Computed values

Q: What does r²SCAN give for LaFe₄Si₂ [R3̄m]?
A: The V/N is 15.7 A^3/atom.

Q: What does r²SCAN give for MnFeHfN₃ [Pmn2₁]?
A: The magnetic moment per atom is 0.00 Bohr magnetons per atom.